Computed values

At the DFT-PBEsol level, a (11-20)-oriented film of Y<sub>3</sub>C (approximately 7 Å thick) shows a calculated E<sub>g</sub> of 0.00 eV.
According to HSE12s, the (100) face of trirutile-type nickel tantalate (t<sub>film</sub> = 9.5 Å) has an EA of 4.65 eV.
According to rVV10, BiSbOS<sub>2</sub> (P4/nmm) has a formation energy per atom of -0.79 eV atom⁻¹.
According to WC, InAl3P4 (Pm) has a calculated largest spacing between adjacent energy levels near the Fermi level of 1.444 eV and a calculated occupied-unoccupied gap of 1.444 eV.
At the DFT-PBEsol level, TiMnSb (P63/mmc) shows a formation energy per atom of -0.22 eV atom⁻¹.
According to vdW-DF2, the (110) face of Ti<sub>13</sub>Ni<sub>2</sub> (P-1) (t<sub>film</sub> = 8.3 Å) has a work function of 3.91 eV.
According to EV93, Mg<sub>2</sub>HgSe<sub>2</sub>Te (Cmc2<sub>1</sub>) (remark: doubtful) has a CBM effective mass of 0.21 mₑ.
According to RPA@r²SCAN, Be<sub>4</sub>SiC<sub>3</sub>N<sub>8</sub> (C2) has a formation energy per atom of -0.60 eV atom⁻¹.
At the DFT-PBEsol level, Ti<sub>Y</sub> (next to 3 Ca, 12 Mg and 1 Y) in CaMg<sub>8</sub>Y<sub>3</sub> (P3m1) (1-in-9 replacement) (remark: doubtful) shows a net magnetic moment of the simulation cell (spin only) of 2.606 μB.
According to DFT (r2SCAN), the (100) face of Ba<sub>2</sub>Sr<sub>3</sub>Pd (Immm) (t<sub>film</sub> = 6.6 Å) has a mean NN distance of 3.452 angstrom, a film thickness (nucleus to nucleus) of 4.512 angstrom and a minimum interatomic distance of 2.990 angstrom.
At the r²SCAN+rVV10+SOC level, the (010) surface of Hf6CN5 (Cmmm) (13.6 Å film) shows a N(E) within ~0.2 eV of E<sub>F</sub> of 0.255 states/eV per atom.
According to hybrid DFT (HSE06), the (100) face of Cd<sub>4</sub>HgSeTe<sub>4</sub> (Imm2) (t<sub>film</sub> = 9.1 Å) has a mean NN distance of 2.722 angstrom, a film thickness (nucleus to nucleus) of 7.451 angstrom and a minimum interatomic distance of 2.608 angstrom.
According to hybrid DFT (HSE06), the (101) surface of ZnAl2Se4 (I-42m) (14.6 Å film) has a mean NN distance of 2.364 angstrom, a film thickness (nucleus to nucleus) of 13.86 angstrom and a minimum interatomic distance of 2.256 angstrom.
At the hybrid DFT (HSE06) level, Pt<sub>Ag</sub> in SrAgCuSi<sub>2</sub> (I-4m2) (1-in-5 replacement) shows a ΔE<sub>sub</sub> of -1.93 eV.
According to DFT (r2SCAN), the (100) face of Rb<sub>2</sub>HgGeSe<sub>4</sub> (I-4) (t<sub>film</sub> = 3.9 Å) has a calculated minimum vertical band gap of 1.814 eV.
At the DFT (r2SCAN) level, Zr<sub>2</sub>PtPdAl<sub>2</sub> (P-6m2) shows a N(E) within ~0.4 eV of E<sub>F</sub> of 0.606 states/eV per atom.